Relaxed structures from a DFT study of the recoil ejection of F from the surface of AlN(0001), with NH2 on three in four of the top Al atoms and NH3 on the rest, then modified (NH2 replaced by F: 1.0 per nm²)

They can include metastable forms, forms that only their symmetry keeps from distorting, and reference structures, such as a clean host or a free molecule. Many lattices were held, and may come from another functional. Learned potentials proposed many of the starting structures, and made any amorphous part.

A slab (48 Al, 1 F, 34 H and 59 N atoms), relaxed in PBEsol with the first 57 atoms held:
142
Lattice="10.7517 0 0 -5.3759 9.3113 0 0 0 25.5" pbc="T T F"
H 1.787 0.009 2
H -0.886 1.552 2
H 1.786 3.095 2
H 7.163 3.113 2
H 4.49 4.656 2
H 1.787 6.216 2
H 7.163 6.199 2
H -0.885 7.759 2
H 1.787 9.303 2
N 7.169 0.002 3.022
N 4.48 1.552 3.023
N 9.854 1.552 3.022
N 1.793 3.106 3.022
N 7.169 3.103 3.022
N -0.896 4.656 3.023
N 4.478 4.656 3.022
N -3.583 6.209 3.023
N 1.793 6.206 3.022
N -0.897 7.76 3.023
N 4.48 7.759 3.023
N -3.583 9.31 3.023
Al 3.621 0.063 3.587
Al 0.896 1.552 3.617
Al 6.199 1.552 3.587
Al 3.62 3.041 3.587
Al -1.755 3.167 3.587
Al 0.823 4.656 3.587
Al 6.272 4.656 3.617
Al -1.755 6.144 3.587
Al 3.62 6.271 3.587
Al 0.896 7.76 3.617
Al 6.199 7.759 3.587
Al 3.621 9.248 3.587
N 3.584 0 5.482
N 8.96 0 5.482
N 0.896 1.552 5.482
N 6.272 1.552 5.482
N -1.792 3.104 5.482
N 3.584 3.104 5.482
N 0.896 4.656 5.482
N 6.272 4.656 5.482
N -1.792 6.207 5.482
N 3.584 6.207 5.482
N -4.48 7.759 5.482
N 0.896 7.759 5.482
Al 1.792 0 6.07
Al 7.168 0 6.07
Al -0.896 1.552 6.07
Al 4.48 1.552 6.07
Al 1.792 3.104 6.07
Al 7.168 3.104 6.07
Al -0.896 4.656 6.07
Al 4.48 4.656 6.07
Al -3.584 6.207 6.07
Al 1.792 6.207 6.07
Al -0.896 7.759 6.07
Al 4.48 7.759 6.07
N 1.789 0.006 7.954
N -0.894 1.549 7.959
N 4.478 1.55 7.962
N 1.785 3.101 7.956
N 7.167 3.109 7.963
N -0.894 4.655 7.966
N 4.484 4.654 7.955
N 1.794 6.215 7.959
N 7.164 6.204 7.954
N -0.888 7.755 7.957
N 4.477 7.76 7.966
N 1.786 9.31 7.96
Al 8.952 0.003 8.578
Al 0.893 1.552 8.592
Al 6.271 1.553 8.571
Al -1.788 3.099 8.571
Al 3.577 3.107 8.566
Al 0.905 4.662 8.573
Al 6.268 4.66 8.586
Al -1.797 6.211 8.571
Al 3.585 6.199 8.576
Al -4.475 7.761 8.566
Al 0.898 7.759 8.597
Al -1.795 9.302 8.565
N 3.57 3.105 10.447
N -4.471 7.758 10.448
N -1.794 9.295 10.447
N 8.942 0 10.47
N 0.889 1.551 10.477
N 6.265 1.568 10.466
N -1.787 3.098 10.468
N 0.908 4.672 10.461
N 6.269 4.654 10.474
N -1.801 6.208 10.457
N 3.596 6.191 10.467
N 0.901 7.764 10.485
Al 4.458 1.547 10.996
Al 7.173 3.112 11.035
Al -0.89 4.662 11.001
Al 4.488 7.759 10.999
Al 1.794 0 11.089
Al 7.148 0.012 11.11
Al 9.856 1.536 11.112
Al 1.779 3.106 11.093
Al 4.478 4.638 11.103
Al 1.81 6.223 11.106
Al 7.161 6.207 11.101
Al -0.896 7.749 11.094
F 7.187 3.123 12.775
N 4.355 1.52 12.928
N -0.79 4.694 12.94
N 4.506 7.769 12.933
N 1.857 0.047 12.961
N 6.964 0.161 12.96
N 9.917 1.427 12.974
N 1.686 3.17 12.965
N 4.476 4.477 12.968
N 7.12 6.256 12.97
N 1.954 6.362 12.969
N -0.837 7.649 12.966
H 3.464 0.995 13.181
H 0.11 4.186 13.201
H -0.762 5.714 13.221
H 3.606 7.296 13.229
H 4.542 8.774 13.238
H 0.971 0.461 13.3
H 5.194 1.011 13.282
H 7.181 1.094 13.332
H 4.315 2.503 13.278
H 2.549 3.633 13.306
H 5.365 7.254 13.251
H -0.043 8.253 13.256
H 9.011 1.531 13.443
H -0.203 2.116 13.405
H 1.745 2.227 13.378
H -1.601 4.228 13.37
H 5.392 4.215 13.351
H 6.866 5.358 13.393
H 2.072 5.46 13.448
H -2.734 6.517 13.398
H 1.099 6.76 13.385
H -1.644 8.088 13.43
H -3.542 8.402 13.352
H 4.138 5.267 13.525
H 2.04 8.769 13.555

A slab (48 Al, 1 F, 34 H and 59 N atoms), relaxed in RPBE with the first 57 atoms held:
142
Lattice="10.7517 0 0 -5.3759 9.3113 0 0 0 25.5" pbc="T T F"
H 1.787 0.009 2
H -0.886 1.552 2
H 1.786 3.095 2
H 7.163 3.113 2
H 4.49 4.656 2
H 1.787 6.216 2
H 7.163 6.199 2
H -0.885 7.759 2
H 1.787 9.303 2
N 7.169 0.002 3.022
N 4.48 1.552 3.023
N 9.854 1.552 3.022
N 1.793 3.106 3.022
N 7.169 3.103 3.022
N -0.896 4.656 3.023
N 4.478 4.656 3.022
N -3.583 6.209 3.023
N 1.793 6.206 3.022
N -0.897 7.76 3.023
N 4.48 7.759 3.023
N -3.583 9.31 3.023
Al 3.621 0.063 3.587
Al 0.896 1.552 3.617
Al 6.199 1.552 3.587
Al 3.62 3.041 3.587
Al -1.755 3.167 3.587
Al 0.823 4.656 3.587
Al 6.272 4.656 3.617
Al -1.755 6.144 3.587
Al 3.62 6.271 3.587
Al 0.896 7.76 3.617
Al 6.199 7.759 3.587
Al 3.621 9.248 3.587
N 3.584 0 5.482
N 8.96 0 5.482
N 0.896 1.552 5.482
N 6.272 1.552 5.482
N -1.792 3.104 5.482
N 3.584 3.104 5.482
N 0.896 4.656 5.482
N 6.272 4.656 5.482
N -1.792 6.207 5.482
N 3.584 6.207 5.482
N -4.48 7.759 5.482
N 0.896 7.759 5.482
Al 1.792 0 6.07
Al 7.168 0 6.07
Al -0.896 1.552 6.07
Al 4.48 1.552 6.07
Al 1.792 3.104 6.07
Al 7.168 3.104 6.07
Al -0.896 4.656 6.07
Al 4.48 4.656 6.07
Al -3.584 6.207 6.07
Al 1.792 6.207 6.07
Al -0.896 7.759 6.07
Al 4.48 7.759 6.07
N 1.788 0.005 7.978
N -0.893 1.548 7.98
N 4.478 1.551 7.984
N 1.786 3.1 7.979
N 7.167 3.107 7.984
N -0.893 4.657 7.986
N 4.483 4.655 7.976
N 1.793 6.214 7.982
N 7.166 6.204 7.975
N -0.889 7.757 7.979
N 4.477 7.759 7.99
N 1.787 9.309 7.982
Al 8.954 0.003 8.622
Al 0.894 1.551 8.637
Al 6.271 1.55 8.611
Al -1.786 3.099 8.608
Al 3.578 3.108 8.61
Al 0.904 4.66 8.617
Al 6.269 4.66 8.624
Al -1.796 6.212 8.613
Al 3.584 6.2 8.621
Al -4.475 7.759 8.612
Al 0.898 7.76 8.64
Al -1.796 9.303 8.609
N 8.947 0.002 10.536
N 0.888 1.551 10.545
N 6.266 1.562 10.528
N -1.786 3.1 10.524
N 3.574 3.108 10.515
N 0.906 4.668 10.527
N 6.269 4.655 10.53
N -1.798 6.211 10.522
N 3.592 6.193 10.535
N -4.47 7.752 10.517
N -1.798 9.299 10.514
N 0.901 7.765 10.552
Al 4.461 1.549 11.076
Al 7.174 3.112 11.101
Al -0.891 4.662 11.081
Al 4.489 7.759 11.081
Al 7.154 0.011 11.198
Al 9.854 1.543 11.201
Al 1.782 3.104 11.18
Al 4.483 4.644 11.188
Al 1.805 6.221 11.192
Al 7.165 6.2 11.189
Al -0.896 7.755 11.18
Al -3.586 9.309 11.177
F 7.194 3.123 12.854
N 4.372 1.527 13.043
N 4.503 7.771 13.047
N 1.847 0.038 13.065
N 6.991 0.154 13.066
N 9.892 1.455 13.082
N 1.696 3.165 13.068
N 4.492 4.498 13.07
N -0.81 4.683 13.058
N 7.128 6.228 13.074
N 1.942 6.347 13.071
N -0.847 7.662 13.068
H 3.497 1.012 13.31
H 0.076 4.189 13.334
H 0.981 0.455 13.424
H 5.2 1.026 13.409
H 4.334 2.497 13.402
H 2.541 3.632 13.423
H -0.782 5.687 13.353
H 3.618 7.304 13.354
H 5.346 7.259 13.378
H -0.057 8.245 13.378
H 4.533 8.761 13.366
H 7.203 1.074 13.453
H 8.993 1.58 13.546
H -0.223 2.116 13.53
H 1.747 2.237 13.494
H -1.614 4.22 13.488
H 5.394 4.236 13.468
H 6.889 5.335 13.502
H -2.75 6.509 13.521
H 1.106 6.749 13.502
H -1.646 8.092 13.538
H -3.544 8.406 13.467
H 4.144 5.267 13.638
H 2.063 5.456 13.555
H 2.059 8.77 13.665
